DFT results

CaSnPbCl$_{6}$ (space group P312, #149), +2.4% biaxial strain in (0001), no Poisson relaxation / DFT-PBEsol / average electron effective mass 0.66 m_0